Simulation summary

P substituting for S in demicheleite-(Cl) (BiSCl) (space group Pnma) (1 in 8) was studied in PBE+D3 (remark: doubtful), where its net spin moment of the cell equals 0.000 μB and its largest spin moment on one atom equals 0.000 μB.
Within DFT (LDA), LiAgBi2I8 (space group C2/m) is found to have a hole mass (harmonic mean over directions) of 1.109 m_e.
SrCa2PbO (space group P4/mmm) was studied in LAK (remark: doubtful: the cell and its end members may not have kept one structure), where its energy of mixing from Sr3PbO and Ca3PbO in the Pm-3m structure equals 24.57 meV/atom.
The (11-20) surface of CdHgTe2 (space group P3m1) (9.2 Å film) was studied in PBE+D3(BJ), where its ionization energy equals 5.1 eV.